formula & case & theory & remark & ground-state Bader charge of F [e] \\
\hline
hydroxylated monoclinic HfO$_2$($\bar{1}$11) surface (2.3 terminal OH/nm², 2.3 bridging OH/nm²) & F atom (in CHF; bonded to C) of reacted CF2 (split into CHF (with H from the slab, on O) and F (on Hf)), adsorbed at a surface density of 0.76 × 10¹⁴ per cm² & r2SCAN on r2SCAN+rVV10 geometries & other products may be lower & -0.65 \\